Calculated properties

We ran DFT-LDA on the (11-20) surface of Li2S (P63/mmc) (7.8 Å film) (remark: doubtful: it includes the strain energy of another functional's geometry) and found that its E_surf is 0.5 J m⁻².
We ran GGA-PBEsol on a substitutional P impurity at the Te site (site 5 of 6) in Cd2MgTe3 (P3m1, #156) (1/18 substitution) and found that its substitution energy E_sub is 1.7 eV.
When TiCu2Al (P2/m) is calculated with r2SCAN meta-GGA, the average DOS within approximately ±0.4 eV of the Fermi level is 0.787 states/eV per atom.
When the (110) surface of Rh2ScZr (Fm-3m, #225) (4.6 Å thin film) is calculated with HSE06 hybrid DFT, the theoretical band gap is 0.0 eV.
When the (100) surface of AgS2Y (P2/m, #10) (19.4 Å thin film) is calculated with DFT-LDA, the EA is 3.5 eV.
When the (001) surface of β-O2Pt (7.9 Å thin film) is calculated with TASK, the workfunction is 5.4 eV.
We ran PET-OMat-S (machine-learned potential) on SrCaSiGeN2 (Pm) and found that its K0 is 73 GPa.
We ran GGA-PBEsol on a substitutional P impurity at the S site (site 2 of 2) in a sheet of In4SSe3 (1/4 substitution) (remark: doubtful) and found that its E_vac − E_VBM is 5.7 eV.
When a substitutional I impurity at the Se site in S4Se3Zn7 (R3, #146) (1/6 substitution) is calculated with rMS-RPBEl (remark: doubtful: it includes the strain energy of another functional's geometry), the substitution energy E_sub is 2.5 eV.
When the (001) surface of Ga5MnSc6 (Immm, #71) (6.9 Å thin film) is calculated with GGA-PBEsol, the average DOS within approximately ±0.2 eV of the Fermi level is 0.791 states/eV per atom.
When the (100) surface of Ni7Si3 (C2/m) (17.9 Å film) is calculated with BEEF-vdW, the workfunction is 5.0 eV.
When a neutral Si interstitial in Mg3Y3PtSi2 (P-62m) (27-atom cell) is calculated with r2SCAN meta-GGA, the largest atomic shift in the host crystal is 0.462 angstrom.
We ran r2SCAN meta-GGA on the (001) surface of Fe3Pt2 (I4/mmm) (9.2 Å film) and found that its average DOS within approximately ±0.2 eV of the Fermi level is 0.974 states/eV per atom, its spin polarisation in the vicinity of the Fermi level is -71.11 % and its largest local spin magnetic moment μ_spin is 3.267 Bohr magnetons.
We ran vdW-DF2 on the (11-20) surface of Ti3NiS6 (R-3) (11.5 Å film) and found that its average DOS within approximately ±0.2 eV of the Fermi level is 0.419 states/eV per atom.
When Mn2Co4Ga2C (I4/mmm) is calculated with PET-OMat-S (machine-learned potential), the cell volume per atom is 11 A^3/atom.
When LaTe4Tl5 (C2/m, #12) is calculated with HSE06 hybrid DFT, the cell volume per atom is 39 A^3/atom.
We ran r2SCAN meta-GGA on As2Si2TaV (P4mm, #99) and found that its a-axis length is 3.447 angstrom, its unit-cell edge length c is 7.662 angstrom, its calculated density is 7.985 g/cm³, its mean nearest-neighbor separation is 2.560 angstrom and its average distance between As and its 9 nearest neighbours is 2.809 angstrom.
We ran SevenNet-l3i5+D3(BJ) (machine-learned potential) on InGaSb2 (Pmc21) and found that its cell volume per atom is 32 A^3/atom.
We ran DFT-LDA on a sheet of ZrMoTe4 (Cm) (1 layer) (remark: doubtful: it includes the strain energy of another functional's geometry) and found that its formation enthalpy is -0.4 eV/atom.
We ran r2SCAN+SOC on GaHfV (Imma, #74) and found that its average DOS within approximately ±0.4 eV of the Fermi level is 0.876 states/eV per atom.
When a neutral Mg vacancy defect (8-fold site) in Au3GaMg4 (P4/mmm, #123) (32-atom supercell, referenced to the pure elements) is calculated with r2SCAN meta-GGA (remark: doubtful), the E_form is 1.6 eV.
When the (110) surface of BaSr3Zn2 (C2/m, #12) (4.3 Å thin film) is calculated with HSEsol (remark: doubtful: it includes the strain energy of another functional's geometry), the E_surf is 0.5 J m⁻².
We ran MS0 on a neutral Te vacancy defect (site 3 of 6) in HfPtTe6Zr (P3m1, #156) (cell size N_atoms = 36) (remark: doubtful: the average over energy may be far from the value at the Fermi level itself, and can even change the other way) and found that its average DOS within approximately ±0.4 eV of the Fermi level is 0.352 states/eV per atom.
We ran WC on a neutral Sn-on-Co antisite (10-fold site) in CoHfSn (P-62c, #190) (cell size N_atoms = 36) and found that its average DOS within approximately ±0.4 eV of the Fermi level is 0.441 states/eV per atom.